DFT results

At the r2SCAN+D4 level, the cadmium aluminum chloride CdAlCl₄ (space group R-3, #148) shows a magnetic moment of 0.00 μB per atom.